DFT results

| crystal | system | method | shift of the vacuum level from the unmodified surface (against the potential deep in the slab) [eV] |
|---|---|---|---|
| NH2/H-terminated GaN(10-10) (NH2 on every top Ga, H on every top N) with 2.0 HF nm⁻² adsorbed | 0.99 nm² surface cell | r2SCAN+rVV10 | 0.24 |
| tetragonal SrTiO3(001) with TiO2 termination, initially bare, after exchange of 2.5 O/nm², each for 2 F | 1.21 nm² surface cell | RPBE//r2SCAN+rVV10 | 1.09 |